Computed values

[transition-state theory on HSE06-D3(BJ)//r²SCAN+rVV10] amorphous Al2O3 with 7.2 OH per nm², reaction [C6H6N]* + WOCl4 → Cl* + [C6H6N]WOCl3 at a full inhibitor layer of aniline (bound by aniline + OH* → C6H6N* + H2O; 4.5 per nm²), less one molecule per cell,, 1.11 nm² cell, gas at 10 Pa (remark: not checked against measurements; from a constrained structure, not a true saddle; one patch of a glass that a learned potential made; the slab has a lower form; with estimated vibrations): lg of the reactive collision probability at the surface at 400 °C = -5.9
[transition-state theory on rev-vdW-DF2//r²SCAN+rVV10] pristine W(110), WF6 adsorbed on a full inhibitor layer of butanethiol (bound by BuSH → C4H9S* + ½ H2; 6.1 per nm²), less one molecule per cell,, 1.48 nm² cell (remark: not checked against measurements; the inhibitors move aside, over an unknown barrier; the reference layer relaxed to a lower form; with estimated vibrations): Arrhenius E_des for intact molecular desorption at 400 °C = 1.35 eV, log10 of the first-order rate constant for molecular desorption in s⁻¹ at 250 °C = 4.6, log10 of the first-order rate constant for molecular desorption in s⁻¹ at 400 °C = 7.6, log10 of the first-order rate constant for molecular desorption in s⁻¹ at 550 °C = 9.4
[transition-state theory on optB88-vdW//r²SCAN+rVV10] amorphous HfO2 with 6.7 OH per nm², reaction O-H* + Hf(OiPr)4 → O-Hf(OiPr)3* + iPrOH (Hf(OiPr)4 = tetraisopropoxohafnium), 2.39 nm² cell, gas at 10 Pa (remark: r2SCAN+rVV10 missed its lab check on sticking probabilities; one patch of a glass that a learned potential made): Arrhenius E_a of the reaction from the adsorbed state at 250 °C = 0.72 eV, log10 of the rate constant from the adsorbed state in s⁻¹ at 250 °C = 5.8, log10 of the back-reaction rate constant in s⁻¹ at 250 °C = 12.7, lg of the reactive collision probability at the surface at 250 °C = 0.0
[transition-state theory on HSE06-D3(BJ)//r²SCAN+rVV10] a-SiO₂ with an OH site density of 4.1 sites/nm², reaction [C7H5O2]* + Ru(EtCp)2 → EtCp* + [C7H5O2]Ru(EtCp) (Ru(EtCp)2 = bis(ethylcyclopentadienyl)ruthenium) at a full inhibitor layer of benzoic acid (bound by PhCOOH + OH* → C7H5O2* + H2O; 3.4 per nm²), 1.45 nm² cell, gas at 10 Pa (remark: not checked against measurements; from a constrained structure, not a true saddle; one patch of a glass that a learned potential made; the slab has a lower form; with estimated vibrations): log10 of the rate constant from the adsorbed state in s⁻¹ at 250 °C = -45.1, lg of the reactive collision probability at the surface at 250 °C = -56.3